[r2SCAN] CrNiPt2 (I-4m2, #119): DOS near EF (about ±0.4 eV) = 1.029 states/eV per atom, spin polarisation of the electronic states near the Fermi level = -17.63 %, max. atomic spin moment ms = 3.084 μ_B